Simulation summary

HSEsol gives a film with its surfaces parallel to the (110) planes of GdPtSi (about 7 Å thick, with Ni for the outermost Pt) an E_vac − EF of 3.75 eV.
DFT-LDA predicts that a (010) film of Mg2CuNiGe2 (about 12 Å thick ({001} on the underlying tetragonal axes), with In for the outermost Mg) has an E_vac − EF of 4.49 eV.
vdW-DF2 predicts that the (100) RuIr2Co surface (I4/mmm, #139) (7.5 Å film) (remark: doubtful) has an E_vac − EF of 5.56 eV.
HSE predicts that the (001) MgAu6Zn5 surface (Immm, #71) (6.6 Å film) has an E_vac − EF of 4.60 eV.
optPBE-vdW predicts that the (001) surface of YPd2Ga (Pnma) (8.3 Å film) has an E_vac − EF of 3.92 eV.
HSE predicts that the (10-10) Ta2CoAl3 surface (P63/mmc, #194) (8.8 Å film) (remark: doubtful) has an E_vac − EF of 4.04 eV.
vdW-DF-cx gives a (001) film of BaY3Ru (about 13 Å thick (on the ordered crystal's own axes)) an E_vac − EF of 1.39 eV.
GGA-PBEsol predicts that the (010) W2Si surface (Fddd, #70) (6.3 Å film) has an E_vac − EF of 4.41 eV.
DFT-LDA gives the (100) AgCuTl2Cl6 surface (I4/mmm, #139) (13.7 Å film) (remark: doubtful) an E_vac − EF of 6.53 eV.
HSE12 predicts that a nanosheet of ZrTaSn2Se8 (P2/m, #10) (2 layers) (remark: doubtful: the cells may differ in a second way, such as a distortion that only some of them made, so their differences needn't come from the stated change) has an E_vac − EF of 5.52 eV.
r²SCAN gives the (100) Mg2IrZn2 surface (C2/c, #15) (9.1 Å film) an E_vac − EF of 2.69 eV.
HSE predicts that the (11-20) surface of Au3Ag2In (P-6m2) (8.9 Å film) has an E_vac − EF of 4.35 eV.
r²SCAN+rVV10 gives a film with its surfaces parallel to the (11-20) planes of TaTiSi2 (about 7 Å thick ({110} on the underlying cubic axes)) an E_vac − EF of 4.67 eV.
r²SCAN gives the (10-10) Mg4Pd2Ag3 surface (P-3m1, #164) (7.8 Å film) an E_vac − EF of 3.99 eV.
r²SCAN predicts that the (110) Ra2SrPtO6 surface (Fm-3m, #225) (12.1 Å film) has an E_vac − EF of 4.41 eV.
HSE gives the (11-20) La2IrAg surface (R-3m, #166) (4.2 Å film) an E_vac − EF of 2.99 eV.